Formula & Space group & Case & Method & Remark & Result \\
\hline
CaTi2O5 & P-1, triclinic & - & PBEsol & doubtful & mean electron effective mass 1.32 electron masses \\
Y6As5S & C2/m & La substituting for Y (site 2 of 2), 1 in 18 & HSE06 & - & density of states within about 0.4 eV of the Fermi level 0.144 states/eV per atom \\
MgBe2Se3 & Cc & (010) surface, 11.5 Å film & HSEsol & - & calculated smallest direct gap 3.722 eV \\
Ge3C & R-3m, rhombohedral & - & BEEF-vdW & - & calculated band gap 0.00 eV \\
MgZnSn2As4 & I-4 & Si substituting for As, 1 in 16 & r²SCAN & - & substitution energy 1.81 eV \\
Ti6GaSi & P-6m2, hexagonal & neutral Ti vacancy defect (site 2 of 2), 24-atom supercell, elemental reference states & MACE-MPA-0 (machine-learned potential) & - & formation energy 1.60 eV \\
(1 1 0) C54-titanium disilicide surface & - & film 4.1 angstroms in thickness & r2SCAN+D3(BJ) & - & density of states within about 0.2 eV of the Fermi level 0.372 states/eV per atom \\
(1 1 0) MnP-type iridium monosilicide surface & - & film 9.8 angstroms in thickness & HSE06 & doubtful: it includes the strain energy of another functional's geometry & surface energy 2.29 J/m² \\
HfTiSnS6 & - & neutral Ti vacancy in a sheet, 36-atom cell & HISS+SOC & - & calculated widest gap near the Fermi level 1.847 eV; calculated gap between filled and empty levels 1.847 eV \\
(1 0 0) Ti2IrGe2 surface & P4/mnc, tetragonal & film 12.8 angstroms in thickness & r²SCAN & - & work function 3.97 eV \\
(1 0 0) Ba6Mg2In surface & Fmmm, orthorhombic & film 12.1 angstroms in thickness & PBEsol & - & density of states within about 0.2 eV of the Fermi level 1.208 states/eV per atom \\
(1 0 0) BaCu8P4 surface & P-1, triclinic & film 15.1 angstroms in thickness & HSE06 & - & density of states within about 0.2 eV of the Fermi level 0.228 states/eV per atom \\
(1 0 0) V5Ir surface & Cmmm, orthorhombic & film 8.5 angstroms in thickness & r²SCAN & - & surface energy 2.93 J/m² \\
Mg2CdZnS4 & I-42m, tetragonal & Hg incorporated on the Cd sublattice, on 1 of 5 sublattice sites & HSE06 & - & lattice constant a 5.681 Å; lattice constant c 11.22 Å; mean distance from the doped site to its 4 nearest neighbours 2.562 Å; change in volume per atom 0.065 % \\
(0 1 0) Cd2Zn3S5 surface & Cm, monoclinic & film 3.9 angstroms in thickness & HISS & - & electron affinity 3.11 eV \\
(1 0 0) Ru2AlP surface & Cmcm, orthorhombic & film 6.1 angstroms in thickness & r²SCAN & - & surface energy 2.12 J/m² \\
(0 0 1) Ti5VRh6 surface & Immm, orthorhombic & film 18.1 angstroms in thickness & r2SCAN+D3(BJ) & - & calculated band gap 0.00 eV \\
NbNiSi & P4/nmm, tetragonal & Ge incorporated on the Si sublattice, on 1 of 8 sublattice sites & HSE06 & - & density of states within about 0.4 eV of the Fermi level 0.557 states/eV per atom \\
Ti4Zr2C5 & C2/m, monoclinic & Na incorporated on the Zr sublattice, on 1 of 6 sublattice sites & r²SCAN & - & lattice constant a 6.058 Å; lattice constant b 3.498 Å; lattice constant c 13.47 Å; mean distance from the doped site to its 6 nearest neighbours 2.613 Å; change in volume per atom 0.576 % \\
kermesite (antimony oxysulfide) & - & nanosheet, 2 ML & r²SCAN & - & ionization potential 5.47 eV \\
Ca2Pt2GaSn3 & Cm, monoclinic & - & r²SCAN & - & bulk modulus 72 GPa \\
Mg6IrPd2 & P-3m1, trigonal & - & PBEsol & - & density of states within about 0.4 eV of the Fermi level 0.347 states/eV per atom \\
Sr2Ag2Ge & C2/c, monoclinic & - & r²SCAN & - & shortest distance between two atoms 2.820 Å \\
ZrTaNb9 & Cm, monoclinic & - & SCAN & - & density of states within about 0.4 eV of the Fermi level 1.392 states/eV per atom \\